{"compound": "CePa4", "space_group": "P4/nmm", "method": "r2SCAN meta-GGA", "formation energy from the elements [eV atom⁻¹]": 0.0}
{"compound": "Te5O12F6", "space_group": "P-3", "method": "HSE06+D3", "formation energy from the elements [eV atom⁻¹]": -1.2}
{"compound": "Ca3Au4", "space_group": "R-3", "method": "DFT (PBE)", "formation energy from the elements [eV atom⁻¹]": -0.8}
{"compound": "Ba2CaAl2Ge2", "space_group": "Immm", "method": "DFT (PBE)", "formation energy from the elements [eV atom⁻¹]": -0.5}
{"compound": "Ni6Si2B", "space_group": "P-62m", "method": "r2SCAN meta-GGA", "formation energy from the elements [eV atom⁻¹]": -0.5}
{"compound": "BaMg2Al2N4", "space_group": "Cm", "method": "r2SCAN meta-GGA", "formation energy from the elements [eV atom⁻¹]": -1.2}
{"compound": "NiBe", "space_group": "Pm-3m", "method": "DFT (PBE)", "formation energy from the elements [eV atom⁻¹]": -0.5}
{"compound": "Sn2TeO7", "space_group": "C2221", "method": "r2SCAN+rVV10", "formation energy from the elements [eV atom⁻¹]": -1.5}
{"compound": "HfSi2PoO8", "space_group": "C2/m", "method": "r2SCAN meta-GGA", "formation energy from the elements [eV atom⁻¹]": -2.6}
{"compound": "Pb3ZnGe4SiO14", "space_group": "P3", "method": "r2SCAN meta-GGA", "formation energy from the elements [eV atom⁻¹]": -1.8}
{"compound": "LiZr4Se5", "space_group": "R3m", "method": "r2SCAN meta-GGA", "formation energy from the elements [eV atom⁻¹]": -1.5}
{"compound": "ScIr2Si2", "space_group": "I4/mmm", "method": "r2SCAN meta-GGA", "formation energy from the elements [eV atom⁻¹]": -1.1}
{"compound": "TaSeS", "space_group": "P3m1", "method": "r2SCAN+D4", "formation energy from the elements [eV atom⁻¹]": -1.0}
{"compound": "CsSb4O6Cl", "space_group": "P6/mmm", "method": "r2SCAN+rVV10", "formation energy from the elements [eV atom⁻¹]": -1.5}
{"compound": "AcAg", "space_group": "Pm-3m", "method": "r2SCAN meta-GGA", "formation energy from the elements [eV atom⁻¹]": -0.3}
{"compound": "RbInBr2", "space_group": "I41/amd", "method": "r2SCAN+rVV10", "formation energy from the elements [eV atom⁻¹]": -1.3}
{"compound": "Ba2La2Cu13", "space_group": "R-3m", "method": "r2SCAN meta-GGA", "formation energy from the elements [eV atom⁻¹]": -0.1}
{"compound": "AlHF2", "space_group": "P-1", "method": "r2SCAN+rVV10", "formation energy from the elements [eV atom⁻¹]": -2.6}
{"compound": "SrBr2", "space_group": "Pnma", "method": "r2SCAN+rVV10", "formation energy from the elements [eV atom⁻¹]": -2.4, "experimental value": "SrBr2 (P4/n): formation enthalpy = -717.97 kJ/mol, or -2.4804 eV/atom (298 K)"}
{"compound": "AlSiAsSe", "space_group": "P-3m1", "method": "HSE06+D3", "formation energy from the elements [eV atom⁻¹]": -0.4}
{"compound": "Ba2MnH7", "space_group": "Imm2", "method": "r2SCAN meta-GGA", "formation energy from the elements [eV atom⁻¹]": -0.4}
{"compound": "CaTbAl4", "space_group": "F-43m", "method": "BEEF-vdW", "formation energy from the elements [eV atom⁻¹]": -0.4}
{"compound": "LuOF", "space_group": "R-3m", "method": "r2SCAN meta-GGA", "formation energy from the elements [eV atom⁻¹]": -4.1}
{"compound": "CuAlS2", "space_group": "Cm", "method": "HSE06+D3", "formation energy from the elements [eV atom⁻¹]": -0.9}
{"compound": "LuMg2", "space_group": "P4/nmm", "method": "DFT (PBE)", "formation energy from the elements [eV atom⁻¹]": 0.0}
{"compound": "RbBr2F", "space_group": "P63/mmc", "method": "r2SCAN meta-GGA", "formation energy from the elements [eV atom⁻¹]": -1.4}
{"compound": "Eu2SeF2", "space_group": "I4/mmm", "method": "r2SCAN meta-GGA", "formation energy from the elements [eV atom⁻¹]": -3.3}
{"compound": "O3-NaScO2", "method": "r2SCAN meta-GGA", "formation energy from the elements [eV atom⁻¹]": -3.1}
{"compound": "Ni6Ge6H", "space_group": "Cm", "system": "no spin", "method": "r2SCAN meta-GGA", "formation energy from the elements [eV atom⁻¹]": -0.1}
{"compound": "CaThPt3", "space_group": "Cmmm", "method": "r2SCAN+rVV10", "formation energy from the elements [eV atom⁻¹]": -1.1}
{"compound": "Lu2CCl2", "space_group": "R-3m", "method": "r2SCAN+rVV10", "formation energy from the elements [eV atom⁻¹]": -1.9}
{"compound": "Rh2FeIn", "space_group": "Fm-3m", "method": "r2SCAN meta-GGA", "formation energy from the elements [eV atom⁻¹]": -0.4}